Simulation summary

ScHfGe2 [Amm2, orthorhombic]; r²SCAN; absorption of a small sphere in water (400 to 700 nm) 13 μm²/μm³; absorption of a small sphere in water (700 to 1350 nm) 5.3 μm²/μm³
FeSiP6 [C2/m, monoclinic]; r²SCAN; elastic constant (C11) 287 GPa; elastic constant (C12) 53.0 GPa; elastic constant (C13) 62.5 GPa; elastic constant (C22) 290 GPa; elastic constant (C23) 54.1 GPa; elastic constant (C33) 272 GPa
Bi2Cr3O8 [P6_3mc, hexagonal]; r2SCAN+U; elastic constant (C11) 198 GPa; elastic constant (C12) 76.4 GPa; elastic constant (C13) 26.2 GPa; elastic constant (C33) 38.6 GPa; elastic constant (C44) 14.3 GPa
LiAg(NO3)2 [C2/c, monoclinic]; r2SCAN shifted to the HSE06 gap; refractive index at long wavelengths 1.76; electronic permittivity 3.09; refractive index at 589 nm 1.80; birefringence at long wavelengths 0.385; birefringence at 589 nm 0.425; Abbe number 23
BaNi(SeO3)2 [Pnma]; r2SCAN+U; mean electron mass 4.40 electron masses
LaPdIn4 [Cmcm, orthorhombic]; r²SCAN; plasma frequency 4.15 eV; rms Fermi velocity 6.92 ×10⁵ m/s; resistivity times mean free path 21.3 ×10⁻¹⁶ Ω m²; lowest plasma frequency 3.39 eV; highest plasma frequency 4.74 eV; resistivity times mean free path along best axis 17.3 ×10⁻¹⁶ Ω m²
V4O7F5 [P1, triclinic]; r2SCAN+U; bulk modulus 25 GPa
BaZrSi2O7 [C2]; r²SCAN; electron mass (at 16° from [101]) 2.0 m_e; electron mass (at 8° from [10−1]) 3.9 m_e; electron mass (along b) 5.4 m_e
Na2AsS2 [C2/m, monoclinic]; r²SCAN; permittivity at 633 nm (ε1) 3.2; permittivity at 633 nm (ε2) 0.29
Mg3Ga2 [P4/mbm]; r²SCAN; colour CIELAB (L*) 91; colour CIELAB (a*) 2; colour CIELAB (b*) 3; colour CIELAB (C*) 4
LaAu4Si2 [Cmmm, orthorhombic]; r²SCAN; nearest neighbours (Si–Si) 2.42 Å; nearest neighbours (Au–Si) 2.50 Å; nearest neighbours (La–Au) 3.26 Å
Ba2AgTeO6 [I4/m, tetragonal]; HSE; computed band gap 1.5 eV
Y3Se2 [R-3m, rhombohedral]; r2SCAN+rVV10; mean Bader basin volume (Y) 23.2 Å³; mean Bader basin volume (Se) 30.8 Å³
Sc2PdAl8 [P4/mmm]; r²SCAN; states at the Fermi level 0.29 per eV per atom
TaRuPt2 [I4/mmm, tetragonal]; r²SCAN; unscreened plasma energy of free electrons 3.72 eV; least unscreened plasma energy over polarisations 3.28 eV; lowest plasmon 14.13 eV; sunlight absorbed by an opaque piece 41 %; daylight through a 10 nm film 13 %; width of hyperbolic range 0.00 eV
ytterbium tribromide (YbBr3) [R-3, rhombohedral]; r2SCAN+rVV10; volume 33 Å³ per atom